Computed values

When Ce2O2S (No. 164) (biaxially strained by +3% in the (0001) plane) is calculated with PBEsol, the strain perpendicular to the (0001) plane is -2.297 %.
We ran HSE06 on AcCd2BiO6 (R3) (-3.6% biaxial strain in the (0001) plane) and found that its strain perpendicular to the (0001) plane is 4.251 %.
We ran HSE06 on Rh4Sb4SeS3 (No. 146) (biaxially strained by -1.5% in the (0001) plane) and found that its strain perpendicular to the (0001) plane is 1.161 %.
When TaOsAgO6 (No. 149) (biaxially strained by -1% in the (0001) plane) is calculated with r2SCAN, the strain perpendicular to the (0001) plane is 1.180 %.
When neptunium(III) bromide (No. 176) (biaxially strained by +0.8% in the (0001) plane) is calculated with PBEsol, the strain perpendicular to the (0001) plane is -0.885 %.
When CuIn2Bi (R3m) (-1.2% biaxial strain in the (0001) plane) is calculated with r2SCAN, the strain perpendicular to the (0001) plane is 1.556 %.
We ran r2SCAN+D3(BJ) on niobium(IV) sulfide (No. 166) (biaxially strained by +1.2% in the (0001) plane) and found that its strain perpendicular to the (0001) plane is -0.486 %.
We ran r2SCAN on PtZn2Ge (No. 194) (biaxially strained by +1.5% in the (0001) plane) and found that its strain perpendicular to the (0001) plane is -0.613 %.
We ran HSE06 on CdZn4Se4Te (No. 160) (biaxially strained by +2% in the (0001) plane) and found that its strain perpendicular to the (0001) plane is -1.248 %.
When Hf3TiS4Se4 (No. 164) (biaxially strained by +1% in the (0001) plane) is calculated with r2SCAN+D3(BJ), the strain perpendicular to the (0001) plane is -0.467 %.
We ran HSE06 on Na4CdAs2 (No. 166) (biaxially strained by +2.4% in the (0001) plane) and found that its strain perpendicular to the (0001) plane is -0.767 %.
When ZnS (P63mc) (+1% biaxial strain in the (0001) plane) is calculated with r2SCAN, the strain perpendicular to the (0001) plane is -0.568 %.
We ran r2SCAN on BaPb3 (No. 166) (biaxially strained by +1.6% in the (0001) plane) and found that its strain perpendicular to the (0001) plane is -0.913 %.
We ran r2SCAN on Y2Ga2Se (R-3m) (-3% biaxial strain in the (0001) plane) and found that its strain perpendicular to the (0001) plane is 2.329 %.
When SnSc6Te10 (No. 166) (biaxially strained by +1.5% in the (0001) plane) is calculated with HSE06+D3, the strain perpendicular to the (0001) plane is -0.883 %.
When In2Al4As3P3 (No. 156) (biaxially strained by +1.5% in the (0001) plane) is calculated with HSE06, the strain perpendicular to the (0001) plane is -0.704 %.
When 2H-TaS2 (P63/mmc) (+1% biaxial strain in the (0001) plane) is calculated with r2SCAN+D3(BJ), the strain perpendicular to the (0001) plane is -0.265 %.
We ran r2SCAN on SrCu6F8 (No. 148) (biaxially strained by +2.25% in the (0001) plane) and found that its strain perpendicular to the (0001) plane is -2.726 %.
We ran r2SCAN+D3(BJ) on TaW2S4Se2 (No. 156) (biaxially strained by +2.25% in the (0001) plane) and found that its strain perpendicular to the (0001) plane is -0.612 %.
When C14 YOs2 (biaxially strained by +3.6% in the (0001) plane) is calculated with r2SCAN, the strain perpendicular to the (0001) plane is -4.511 %.
We ran r2SCAN on D024 TiPt3 (No. 194) (biaxially strained by -2% in the (0001) plane) and found that its strain perpendicular to the (0001) plane is 1.663 %.
We ran HSE06 on Pb5Mg2Se2Te5 (No. 160) (biaxially strained by +0.5% in the (0001) plane) and found that its strain perpendicular to the (0001) plane is -0.478 %.
When AlB2-type chromium diboride (biaxially strained by +3% in the (0001) plane) is calculated with PBEsol (remark: doubtful), the strain perpendicular to the (0001) plane is -4.086 %.
We ran r2SCAN+D3(BJ) on ZrSnSe2Te2 (No. 164) (biaxially strained by -3% in the (0001) plane) and found that its strain perpendicular to the (0001) plane is 1.381 %.
When dimanganese trisulfide (No. 167) (biaxially strained by -0.5% in the (0001) plane) is calculated with PBEsol, the strain perpendicular to the (0001) plane is 0.502 %.
When ZrCu2Sn (No. 194) (biaxially strained by -2.4% in the (0001) plane) is calculated with r2SCAN, the strain perpendicular to the (0001) plane is 2.250 %.
When TiMo3S6Te2 (No. 156) (biaxially strained by +1.6% in the (0001) plane) is calculated with r2SCAN+D3(BJ), the strain perpendicular to the (0001) plane is -0.727 %.
When RuCo3Ni3 (No. 160) (biaxially strained by +1.5% in the (0001) plane) is calculated with r2SCAN, the strain perpendicular to the (0001) plane is -0.847 %.
When InAlS3 (No. 161) (biaxially strained by +1% in the (0001) plane) is calculated with PBEsol, the strain perpendicular to the (0001) plane is -0.748 %.
When calcium astatide (No. 164) (biaxially strained by +2% in the (0001) plane) is calculated with HSE06+D3, the strain perpendicular to the (0001) plane is -1.784 %.
We ran PBEsol on Nb4Mo2Co7 (No. 160) (biaxially strained by +1.2% in the (0001) plane) and found that its strain perpendicular to the (0001) plane is -0.807 %.
When SrAuAs (P-6m2) (-2.4% biaxial strain in the (0001) plane) is calculated with r2SCAN, the strain perpendicular to the (0001) plane is 1.501 %.